[r²SCAN] Ni2Al3 (space group P-3m1), F trapped at a vacancy of Ni, F next to 2 Al (remark: rough, from a coarse k-mesh): defect relaxation volume = 4.3 Å³
[r2SCAN on HSE06 geometries] polar orthorhombic hafnium oxide (space group Pca2_1), point defect Zr_Hf, charge -1, spin 1/2, about C1 symmetry, nucleus: Hf with 7 O at 2.04 to 2.27 Å, 3.52 Å from the atom with the most spin (remark: the electron may be partly the host's own): atomic spin population (Voronoi partitioning) = 0.004 electrons
[r²SCAN] silicon (Si) (space group Fd-3m), Rh on Si's site at the perfect 60° dislocation, Burgers vector 1/2⟨110⟩, line along ⟨110⟩, glide plane (111), core structure: glide set, with a 5/7 ring and its core atoms paired along the line, one defect per 15.4 Å of line (remark: not checked against measurements): ε(+1/0) − E_VBM in the bulk = 0.43 eV, ε(0/-1) − E_VBM in the bulk = 0.72 eV
[LAK on r2SCAN geometries] amorphous Ga2O3, Ga atom (bonded to 4 O at 1.82 to 1.93 Å), quenched sample no. 6, free of defects (remark: such values missed their lab check; a learned potential made the glass): quadrupole interaction constant C_Q of the ⁷¹Ga nucleus = -19.8 MHz
[r2SCAN+rVV10] one Au adatom on free-standing monolayer 1H-MoS2 with two S vacancies, one per face at the closest possible separation, under 6% biaxial tensile strain (remark: not checked against measurements; leaving the opening costs more): through-plane migration barrier across the sheet from the landing site = 0.10 eV
[rev-vdW-DF2//r2SCAN+rVV10] InMe3 adsorbed on GaN(10-10), with one F on each top Ga and one H on each top N, coverage 1.01 per nm², reacted: split into InC2H6F (with F from the surface, on F) and CH3 (on Ga), 1 In-C bond opened (remark: not checked against measurements; other products may be lower): ΔE_ads, reactive, from the gas phase (exothermic < 0) = -1.68 eV
[r²SCAN] diamond-cubic germanium, In_Ge–C_Ge pair, at the measured lattice, charge -1, C3v symmetry, local vibrational mode: the 2nd highest of 2, mainly a stretch of In-C: Δω_harm (¹²C→¹³C at defect C) = -19.2 cm⁻¹
[r2SCAN on r2SCAN+rVV10 geometries] a-As2Se3, reaction Se-Se + HF → Se-F + H-Se of one molecule with one Se-Se bond, mean from a sample of 3 typical bonds (remark: barely checked against measurements; a learned potential made the glass; probably about 0.2 eV too low, to judge by coupled cluster on molecules; many such bonds gave no path; at some sites the attacked bond doesn't fully break): barrier height ΔE‡ relative to the infinitely separated molecule and glass = 1.85 eV, energy barrier relative to the most stable pre-reaction complex at the bond = 2.09 eV
[LC-ωPBE-D3(BJ)/SMD//B3LYP-D4] aqueous cleavage of the Sn-O bond of Sn(OH)3-OZn(OH)(H2O)2 (a cluster model of an oxide of In, Ga, Zn or Sn, such as IGZO or ITO) by H2O2 (keeping its O-O bond), 3 extra explicit H2O, [etchant] = 1 M, incoming ligand coordinates to the metal first (remark: this method missed its lab check; includes the metal's uptake of water; the metal may hold too few waters; forms with a further bridge, which can be much lower, were left out): ΔGRC relative to isolated reactants (T = 25 °C) = -98.4 kJ/mol, Gibbs free energy of the first transition state (Sn-O bond formation) relative to the separated reactants at 25 °C = -60.2 kJ/mol, free-energy difference at 25 °C (first intermediate, with the bond intact and a non-water entering group attached to the metal, minus separated reactants) = -83.9 kJ/mol, G(TS2, 2 H transfers) − G(separated reactants) at 25 °C = -67.1 kJ/mol, second-intermediate free energy referenced to the free reactants (bond not yet broken, entering group other than water bonded to the metal, 25 °C) = -97.4 kJ/mol
[ωB97M-V//ωB97X-D3(BJ)] gas-phase dissociative electron attachment e⁻ + Nb(O)HEt2 → Nb(O)HEt + C2H5⁻ (remark: not checked against measurements): thermochemical threshold at 0 K = 3.05 eV
[RPBE//rev-vdW-DF2] surface reaction SiI2OH_ads → SiIOH_ads + I_ads on tetragonal MoSi2(110) terminated by both Mo and Si atoms: barrier height from the adsorbed reactant to the transition state = 0.11 eV
[PBEsol ΔSCF on r2SCAN+rVV10 geometries] bare W(110), Ru atom (bonded to 8 C, and to W of the surface) of intact adsorbed RuCpEt(CO)2, coverage 0.88 per nm² (remark: its lab check passed, but had no case like this; its calibration, in a metal, may not carry over; less sure for a transition metal in a compound): binding energy of the Ru 3d5/2 photoemission line (zero at the Fermi level, calibrated using one measured line) = 280.52 eV
[r2SCAN+rVV10//rev-vdW-DF2] SiH2I2(ads) → SiH2I(ads) + I(ads) on Mo3Si(110) (Si termination, Si precoverage 8.9 nm⁻²), simulation cell of 1.35 nm² in the surface plane (remark: the same calculation in rev-vdW-DF2 missed its lab check on clean surfaces' barriers; DFT didn't follow the whole path): barrier height from the adsorbed reactant to the transition state = 0.32 eV, activation barrier for the back reaction starting from separately adsorbed products = 1.54 eV, transition-state energy referenced to the vapour-phase reactant = -0.33 eV
[HSE06 ΔSCF on r2SCAN+rVV10 geometries] (101) surface of α-cristobalite SiO2 with a single-silanol density of 4.9 nm⁻², Sb atom (in C8H23OSb2Si2; bonded to 2 Si and Sb) of the adsorbed product of the step O-Sb(OEt)2* + Sb(SiMe3)3 → O-Sb(OEt)(Sb(SiMe3)2)* + SiMe3(OEt) (earlier: Sb(OEt)3 binds at O-H and loses OEt as EtOH), adsorbed at an areal density of 0.61/nm² (remark: its lab check passed, but had no case like this; its calibration, in a metal, may not carry over; the product may have lower forms; less sure, as electrons probably drifted into a level that the hole pulls down): EB(Sb 3d5/2) (adsorbate-free surface E_vac = 0, calibrated to one experimental line) = 533.47 eV
[LAK with a full core hole on r2SCAN geometries] amorphous ternary oxide containing indium and zinc in a mole ratio of 1 to 1, O atom (neighbours Zn at 1.93 Å (which has 4 O), Zn at 1.95 Å (4 O), Zn at 1.98 Å (4 O), In at 2.29 Å (6 O)), defect-free, melt-quenched sample 5, broadened by 1 eV, energy scale aligned to the experimental peak of ZnO (remark: not checked against measurements; a learned potential made the glass): O K-edge absorption cross section at the 1st of 4 peaks = 0.82 Mb, σ_peak (O K-edge, 2nd of 4 peaks) = 1.00 Mb, O K-edge XANES intensity at the top of peak 3 of 4 (as a cross section) = 0.59 Mb, σ_peak (O K-edge, peak 4 of 4) = 0.44 Mb
[RPBE] a single Pd adatom at a B step (with a triangular microfacet) of Cu(111): energy change on moving from the terrace to the foot of the step = -0.658 eV
[LAK on r2SCAN geometries] AlP (F-43m) with 6.25% of the Al atoms replaced by Zn (1.5×10²¹ cm⁻³), without spin-orbit coupling, periodic arrangement of neutral dopant atoms, undoped bulk r2SCAN cell dimensions (remark: not checked against measurements): change in VBM energy due to doping, with the host atom cores as reference = 0.205 eV, fraction of spectral weight preserved at the valence band edge = 88 %, projection of the VBM state onto Zn = 6.0 %, ΔE_CBM (doped minus undoped, host cores aligned) = 0.131 eV, conduction-band-edge spectral weight after doping = 98 %, Zn character at the bottom of the conduction band = 2.5 %
[r2SCAN+rVV10//rev-vdW-DF2] the reaction SiH3Cl* → SiH2Cl* + H* on Si-terminated TaSi2(10-12) precovered with 3.9 N(CH3)2 per nm², 1.53 nm² cell (remark: not checked against measurements; a pose with a barely broken bond is lower; an adsorbed state may be short-lived; the surface itself rearranges; the layer rearranges into a higher form than its reference, and a lower one may exist): reaction energy with each species adsorbed separately = -0.52 eV
[PBEsol on HSE06 geometries] hafnon (hafnium silicate), Y_Hf–F_O pair, charge -1, spin 1/2, about Cs symmetry, nucleus: Hf with 7 O at 2.10 to 2.23 Å and 1 F at 2.34 Å, 3.3 Å from the atom with the most spin (remark: this charge is never the stable one): atomic spin population (Voronoi partitioning) = 0.019 electrons
[r2SCAN+rVV10 on rescaled rev-vdW-DF2 geometries] Ta-substituted CoSi2(110) (one Co replaced in the terminating Co/Si plane) (remark: the same calculation in rev-vdW-DF2 missed its lab check on pure metals; reference state: metastable, as the impurity lies lower away from the site): E_seg (vs. equivalent site 3.8 Å deep, negative when this site is preferred) = -1.26 eV
[r2SCAN+rVV10] hydroxylated α-Al2O3(0001) surface with 15.3 bridging OH groups per nm², band of the Si-O stretch of O bonded to two Al and Si (one mode per cell) at the reacting site after the step O-H* + SiMe2(NMe2)2 → O-SiMe2(NMe2)* + HNMe2, lateral cell size 1.4 nm² (remark: the product may have lower forms): d_avg of the bonds involved in the stretching mode = 1.643 Å, Cartesian force constant of the bonded pair projected onto the bond axis = 23.2 eV/Å², fraction of the band's vibrational character from the assigned motion = 70 %
[r2SCAN-D4/SMD//B3LYP-D4] oxidation of the Si–Si bond in the silicon cluster model SiH2(SiH3)-SiH3 by HO2⁻ in aqueous solution, no additional explicit water molecules, 1 M etchant, stepwise oxidation (remark: this method missed its lab check; with so few waters the separated reactants lie too high, so the etchant seems too reactive): ΔGRC relative to isolated reactants (T = 25 °C) = 21.4 kJ/mol, ΔG(IM1) vs. separated reactants (bond intact, 25 °C) = -19.9 kJ/mol, free energy of the second transition state with respect to the isolated reactants, Si–O bond making and Si–O bond breaking, 25 °C = 15.4 kJ/mol, second-intermediate free energy referenced to the free reactants (adduct, 25 °C) = -17.3 kJ/mol, Gibbs energy of the third transition state relative to the separated reactants (Si-O forms, Si-Si breaks and O-O breaks, 25 °C) = -18.1 kJ/mol, relative Gibbs energy of the post-reaction complex (25 °C, separated reactants as zero) = -511.4 kJ/mol
[r2SCAN on PBEsol geometries] niobium (Nb) (space group Im-3m), Sc on Nb's site at the 1/2⟨111⟩ 71° mixed dislocation, 1/2⟨111⟩(110) slip system, dislocation line along ⟨111⟩, one defect every 8.5 Å along the dislocation (remark: this method missed its lab check in other metals): dislocation binding energy Eb (Eb > 0 means attraction) = 0.50 eV
[transition-state theory with Eckart tunneling on ωB97M-V//ωB97X-D3(BJ)] gas-phase reaction Ru(C2H5)Cp(CO)2 + Si(OH)(OSiH3)3 → Ru(C2H5)(OH)(CO)2 + Si(OSiH3)3(cyclo[CHCHCHCHCH]), second reactant: a molecular model of a lone silanol; surface modeled: silica (remark: not checked against measurements; another of the model's groups binds in the highest saddle, which may lie too low): common logarithm of the limiting high-pressure reaction probability per collision at 100 °C = -38.5, common logarithm of the limiting high-pressure reaction probability per collision at 200 °C = -30.3, common logarithm of the limiting high-pressure reaction probability per collision at 300 °C = -25.4, common logarithm of the limiting high-pressure reaction probability per collision at 400 °C = -22.7